DFT results

When As3PS6 (space group Pm) is calculated with HSE12s, the computed smallest direct gap is 1.281 eV.
We ran DD-PBE0 on In2STe2 (space group #109) and found that its computed smallest direct gap is 2.122 eV.
We ran MS2 on NaGeP (space group #156) and found that its computed smallest direct gap is 2.101 eV.
When Mg3ZnO4 (space group #187) (+1.5% biaxial (0001) strain at constant perpendicular cell length) is calculated with r2SCAN, the computed smallest direct gap is 3.245 eV.
When Sr3CaF8 (space group I4/mmm) is calculated with HSE06, the computed smallest direct gap is 8.997 eV.
As measured, Si (Fd-3m) has a smallest direct gap of 3.48 eV. When bct elemental silicon (space group #139) is calculated with WC, the computed smallest direct gap is 0.336 eV.
When SrInAs (space group #156) is calculated with HSE06, the computed smallest direct gap is 0.750 eV.
We ran HSE06 on Hg4S3Se (space group #31) and found that its computed smallest direct gap is 0.367 eV.
We ran HSE06 on Tl2GaAl2N5 (space group #119) and found that its computed smallest direct gap is 0.967 eV.
When SrAl2TiO6 (space group #148) is calculated with DD-r2SCANH, the computed smallest direct gap is 6.803 eV.
When HfS2 (hafnium(IV) sulfide) (space group #166) is calculated with optB88-vdW, the computed smallest direct gap is 1.859 eV.
As measured, SnO2 (P42/mnm) has a band gap of 3.6 eV (n-type). When rutile tin(IV) oxide (space group #136) (+3.6% [001] uniaxial strain) is calculated with mBEEF, the computed smallest direct gap is 1.373 eV.
When SrMgAsO4F (space group C2/c) is calculated with HSE06, the computed smallest direct gap is 6.208 eV.
We ran r2SCAN+SOC on γ-caesium lead triiodide (space group #62) (+1% biaxial (001) strain at constant perpendicular cell length) and found that its computed smallest direct gap is 2.235 eV.
When ZrTi2Se6 (space group R-3) (+1.5% biaxial strain in the (0001) plane) is calculated with r2SCAN+D3(BJ) (remark: doubtful: the gap is so narrow that the bands may be crossed or inverted), the computed smallest direct gap is 0.473 eV.
We ran HSE06 on Cd5S2Te3 (space group #160) and found that its computed smallest direct gap is 0.900 eV.